Simulation summary

DFT-PBEsol run on TiW₃P₄ (space group Pm, monoclinic) finished: calculated density = 10.44 g/cm^3, energy above the lowest-energy combination of other phases = 36 meV/atom, N(EF) = 0.56 per eV per atom
DFT-r2SCAN run on SrSn(PO₄)₂ (space group C2/c, monoclinic) finished: calculated density = 4.10 g/cm^3, energy above the lowest-energy combination of other phases = -13 meV/atom, cohesive energy per atom = 5.46 eV/atom; vs measured: density 4.146 g/cm³ (single crystal, 298 K, X-ray density, single-crystal X-ray diffraction)
r2SCAN+rVV10 run on Y₂PbTe (space group P4/mmm, tetragonal) finished: calculated density = 7.13 g/cm^3, energy above the lowest-energy combination of other phases = 18 meV/atom, cohesive energy per atom = 4.78 eV/atom, N(EF) = 0.25 per eV per atom
DFT-r2SCAN run on ThRhCd₂ (space group Fm3̄m, cubic) finished: calculated density = 10.67 g/cm^3, energy above the lowest-energy combination of other phases = 475 meV/atom, cohesive energy per atom = 3.45 eV/atom, N(EF) = 0.89 per eV per atom
DFT-r2SCAN run on Hf₃SiC₂ (space group P6₃/mmc, hexagonal) finished: calculated density = 11.21 g/cm^3, energy above the lowest-energy combination of other phases = 58 meV/atom, cohesive energy per atom = 7.49 eV/atom, N(EF) = 0.27 per eV per atom
DFT-r2SCAN run on Tb₂MgSe₄ (space group Fd3̄m, cubic) finished: calculated density = 5.52 g/cm^3, energy above the lowest-energy combination of other phases = 6 meV/atom
DFT-r2SCAN run on roquesite (copper indium sulfide) finished: calculated density = 4.75 g/cm^3, energy above the lowest-energy combination of other phases = -42 meV/atom, cohesive energy per atom = 3.69 eV/atom; vs measured: density 4.75 g/cm³ (chalcopyrite)
DFT-r2SCAN run on Sr₅P₈ (space group C2/m, monoclinic) finished: calculated density = 3.38 g/cm^3, energy above the lowest-energy combination of other phases = 1 meV/atom, cohesive energy per atom = 3.83 eV/atom
DFT-r2SCAN run on Hf₃Al₄C₆ (space group R3̄m, rhombohedral) finished: calculated density = 7.69 g/cm^3, energy above the lowest-energy combination of other phases = 20 meV/atom, cohesive energy per atom = 6.73 eV/atom, N(EF) = 0.14 per eV per atom
DFT-r2SCAN run on YFe₁₀Si₂ (space group Immm, orthorhombic) finished: calculated density = 6.94 g/cm^3, energy above the lowest-energy combination of other phases = 38 meV/atom, cohesive energy per atom = 4.81 eV/atom, N(EF) = 0.59 per eV per atom
DFT-r2SCAN run on Sc₃Se (space group Cmcm, orthorhombic) finished: calculated density = 4.17 g/cm^3, energy above the lowest-energy combination of other phases = 25 meV/atom, cohesive energy per atom = 4.55 eV/atom, N(EF) = 0.60 per eV per atom
DFT-r2SCAN run on ThTiO₄ (space group I4₁/amd, tetragonal) finished: calculated density = 6.38 g/cm^3, energy above the lowest-energy combination of other phases = 32 meV/atom, cohesive energy per atom = 7.37 eV/atom
r2SCAN+rVV10 run on HgZn2SeS2 (space group Cmc21) finished: calculated density = 5.93 g/cm^3, energy above the lowest-energy combination of other phases = 47 meV/atom, cohesive energy per atom = 2.85 eV/atom
DFT-r2SCAN run on Na5UO5 (space group C2/m) finished: calculated density = 4.52 g/cm^3, energy above the lowest-energy combination of other phases = 27 meV/atom, cohesive energy per atom = 4.59 eV/atom
DFT-r2SCAN run on CaCr₄C₄ (space group I4/m, tetragonal) finished: calculated density = 5.06 g/cm^3, energy above the lowest-energy combination of other phases = 11 meV/atom, cohesive energy per atom = 5.23 eV/atom, N(EF) = 0.35 per eV per atom
DFT-r2SCAN run on LiCdPO₄ (space group Pna2₁, orthorhombic) finished: calculated density = 4.39 g/cm^3, energy above the lowest-energy combination of other phases = -1 meV/atom, cohesive energy per atom = 4.74 eV/atom
DFT-r2SCAN run on lead aluminate (space group Ama2, orthorhombic) finished: calculated density = 5.42 g/cm^3, energy above the lowest-energy combination of other phases = 5 meV/atom, cohesive energy per atom = 5.76 eV/atom; vs measured: PbAl2O4 (P21): density 5640 kg/m³, or 5.64 g/cm³
vdW-DF3-opt2 run on Y₄N₃ (space group R3̄m, rhombohedral) finished: calculated density = 5.53 g/cm^3, energy above the lowest-energy combination of other phases = 7 meV/atom, N(EF) = 0.21 per eV per atom
DFT-r2SCAN run on Ag₂MnSiSe₄ (space group Pc, monoclinic) finished: calculated density = 5.13 g/cm^3, energy above the lowest-energy combination of other phases = 4 meV/atom, cohesive energy per atom = 3.46 eV/atom
r2SCAN+U run on MgFeCrO4 (space group P4122) finished: calculated density = 4.51 g/cm^3, energy above the lowest-energy combination of other phases = -2 meV/atom
r2SCAN+U run on Sr2MgWO6 (space group I4/m) finished: calculated density = 6.43 g/cm^3, energy above the lowest-energy combination of other phases = -55 meV/atom
DFT-r2SCAN run on Ca₂Au₆Si (space group Fm3̄m, cubic) finished: calculated density = 11.69 g/cm^3, energy above the lowest-energy combination of other phases = 57 meV/atom, cohesive energy per atom = 3.81 eV/atom, N(EF) = 0.32 per eV per atom
DFT-r2SCAN run on La5Zn2 (space group C2/c), no spin finished: calculated density = 6.39 g/cm^3, cohesive energy per atom = 3.41 eV/atom, N(EF) = 0.95 per eV per atom
DFT-r2SCAN run on monazite-type LaAsO4 (space group P21/c) finished: calculated density = 5.53 g/cm^3, energy above the lowest-energy combination of other phases = -186 meV/atom, cohesive energy per atom = 5.60 eV/atom
r2SCAN+rVV10 run on In4AsP3 (space group P-43m) finished: calculated density = 4.98 g/cm^3, energy above the lowest-energy combination of other phases = 4 meV/atom, cohesive energy per atom = 3.38 eV/atom
r2SCAN+U run on NbV3O8 (space group Cmmm) finished: calculated density = 4.96 g/cm^3, energy above the lowest-energy combination of other phases = 14 meV/atom
revTPSS run on NiAs-type chromium antimonide finished: calculated density = 7.23 g/cm^3, N(EF) = 0.33 per eV per atom; vs measured: density 7.08 g/cm³ (hexagonal)
r2SCAN+rVV10 run on ZnIn2SnSb4 (space group I-42m) finished: calculated density = 5.69 g/cm^3, energy above the lowest-energy combination of other phases = 5 meV/atom, cohesive energy per atom = 2.84 eV/atom
DFT-r2SCAN run on Gd₂ReO₅ (space group P4/n, tetragonal) finished: calculated density = 9.18 g/cm^3, energy above the lowest-energy combination of other phases = -14 meV/atom, cohesive energy per atom = 6.74 eV/atom
revTPSS run on UAlGe₂ (space group P4/mmm, tetragonal) finished: calculated density = 9.48 g/cm^3, N(EF) = 0.80 per eV per atom
DFT-r2SCAN run on hcp cadmium (space group P6₃/mmc, hexagonal) finished: calculated density = 8.43 g/cm^3, energy above the lowest-energy combination of other phases = -5 meV/atom, N(EF) = 0.23 per eV per atom; vs measured: density 8.65 g/cm³ (hexagonal, 298 K)
r2SCAN+U run on potassium metavanadate (space group Pbcm, orthorhombic) finished: calculated density = 2.92 g/cm^3, energy above the lowest-energy combination of other phases = -18 meV/atom; vs measured: density 2.848 g/cm³ (orthorhombic, calculated from measured cell, X-ray density)